Computed values

Calculations on YGaN2 (R-3m) with DFT-PBEsol (remark: without LO-TO splitting) yield an ω_max(Γ) of 586 1/cm. Calculations on NiSi2 (Fm-3m) ((111) plane strained biaxially by +3%, remaining dimensions unchanged) with DFT-PBEsol yield a density of states at the Fermi level of 0.317 states/eV per atom, a ⟨vF⟩ of 6.763 10⁵ m/s, an elastic strain energy of 24.36 meV atom⁻¹ and an average in-plane stress (tensile positive) of 9.456 GPa. Calculations on BaTl2 (P63/mmc) (+1% (0001) biaxial strain) with DFT-PBEsol yield a volume of 33.4 A^3/atom. Calculations on CoNi3Cu8 (Pm-3m) (-3.6% biaxial strain in the (110) plane, other dimensions held) with SevenNet-l3i5 (machine-learned potential) yield an elastic strain energy of 30.88 meV atom⁻¹ and an average in-plane stress (tensile positive) of -11.02 GPa. Calculations on LaSc (P4/mmm) (+2% biaxial strain in the (001) plane) with DFT (LDA) yield an average DOS within approximately ±0.2 eV of the Fermi level of 1.059 states/eV per atom and a ⟨vF⟩ of 4.137 10⁵ m/s. With PET-OMAD-S (machine-learned potential), we obtain for YScAlN3 (Imm2) (remark: without LO-TO splitting) an ω_max(Γ) of 602 1/cm. With DFT-PBE, we obtain for a freestanding sheet of WMoS2Se2 (uniaxial strain εxx = +3.2%, x ∥ shortest lattice vector) an electron affinity of 4.14 eV. Calculations on AlOI (Pmmn) with PBE+D3(BJ) yield a lowest optical-branch frequency at the BZ center (negative for an imaginary mode) of 49.80 1/cm, a one-third of the trace of the high-frequency dielectric tensor of 4.634 and a long-wavelength refractive index n∞ averaged over polarisation directions of 2.153. With DFT-r2SCAN, we obtain for K5NaSe3 (P-62m) (remark: doubtful: it includes the strain energy of another functional's geometry) a formation energy per atom of -1.12 eV per atom. With SCAN, we obtain for a sheet of In2TeSe (+2% biaxial strain in its plane) an electron affinity of 3.90 eV. With MACE-MPA-0 (machine-learned potential), we obtain for Ga2PAs (Cm) (+3.6% biaxial strain in the (010) plane, other dimensions held) an elastic strain energy of 22.88 meV atom⁻¹ and an average in-plane stress (tensile positive) of 4.178 GPa. With PBE+D3(BJ), we obtain for LiCuCl2 (R-3m) a calculated energy band gap of 1.88 eV. Calculations on CaI2 (Pnnm) (ε_[010] = -0.8%, uniaxial) with DFT-r2SCAN (remark: without LO-TO splitting) yield an ω_max(Γ) of 191 1/cm. Calculations on BaPbTi2O6 (P4/mmm) with DFT-r2SCAN yield a volume of 12.4 A^3/atom. With rVV10, we obtain for TiS2 (P63/mmc) (-0.5% uniaxial strain along [0001]) (remark: without LO-TO splitting) an ω_max(Γ) of 371 1/cm. Calculations on InCu2GaO4 (P-3m1) with MACE-MPA-0 (machine-learned potential) yield a lowest optical-branch frequency at the BZ center (negative for an imaginary mode) of 44.72 1/cm. With rev-vdW-DF2, we obtain for 3R graphite (C) (+1% (0001) biaxial strain) a lowest optical-branch frequency at the BZ center (negative for an imaginary mode) of 852.8 1/cm. With MACE-MPA-0 (machine-learned potential), we obtain for YSc4In3N8 (Pm) a lowest optical-branch frequency at the BZ center (negative for an imaginary mode) of 90.30 1/cm. With DFT-PBE, we obtain for Cd3Zn2O5 (R-3m) (remark: doubtful) an average DOS within approximately ±0.2 eV of the Fermi level of 0.021 states/eV per atom. With DFT (LDA), we obtain for CaCu5 (P6/mmm) an average DOS within approximately ±0.2 eV of the Fermi level of 0.431 states/eV per atom. Calculations on Mg5ZnO6 (P2/m) with HSE06@PBE yield a calculated minimum vertical band gap of 5.434 eV. With DFT (LDA), we obtain for ZnGe2HfO5 (P3m1) (remark: doubtful: it includes the strain energy of another functional's geometry) a formation energy per atom of -2.00 eV per atom. With DFT-PBE, we obtain for InGaO3 (R32) (-0.75% (0001) biaxial strain) a lattice strain perpendicular to the (0001) planes of 0.663 %. Calculations on HfTiN (Cmmm) (ε_[001] = +3.6%, uniaxial) with PET-OMat-S (machine-learned potential) yield a volume of 14.2 A^3/atom.